TaHfO4 [Cmmm]
functional: TPSS
density of states within about 0.2 eV of the Fermi level: 0.425 states/eV per atom

ReSTe [P-6m2]
functional: LDA (VWN)
density of states within about 0.2 eV of the Fermi level: 0.877 states/eV per atom

NbScO2 [R-3m]
functional: PBEsol
density of states within about 0.2 eV of the Fermi level: 0.355 states/eV per atom
mean Fermi velocity: 5.764 10⁵ m/s

bcc Ti
functional: LDA
density of states within about 0.2 eV of the Fermi level: 2.001 states/eV per atom
mean Fermi velocity: 3.272 10⁵ m/s